DFT results

Q: What does HSE06 give for near-interface Si dangling bond (back bonds: 2 Si, 1 O) in HfSiO4 on Si(001) (0.7 Å into the Si from interface 1, the upper (001) face of Si against HfSiO4, total charge 0, reaction: Si• + H2O → Si-OH + H) (remark: one path at one site in one model; the start was held apart, and is no minimum; the released atom ends up bonded, not free; the path dips below its start; not checked against measurements)?
A: The energy of the initial state with respect to the neutral dangling bond plus free H2O is 0.18 eV.